{"compound": "Cs2AgCuBr3Cl3", "space_group": "Fmm2", "method": "r²SCAN", "mean nearest-neighbour distance of Cl [Å]": 2.340}